DFT results

* TiZrN in Pmmn: r2SCAN meta-GGA formation energy -1.35 eV per atom